First-principles data

crystal	symmetry	functional	mean electron mass [electron masses]
monoclinic ordered Ge0.5Si0.5O2	C2	GGA-PBE	0.61